Calculations on a (001) surface slab of iron monoboride (about 8 Å thick, with Mn for the outermost Fe) with DFT (PBEsol) yield a theoretical VBM–CBM gap of 0.00 eV.
Calculations on w-BN (P63mc) with DFT-LDA yield a theoretical VBM–CBM gap of 4.99 eV. Experiment gives BN (phase not stated) a band gap of 5.9 eV (298 K).
Calculations on ReAg2Cl6 (R-3) with DFT-LDA yield a theoretical VBM–CBM gap of 0.24 eV.
With HSE06 hybrid DFT, we obtain for the SrMg2N2 (11-20) surface (P-3m1) (5.5 Å film) a theoretical VBM–CBM gap of 0.88 eV.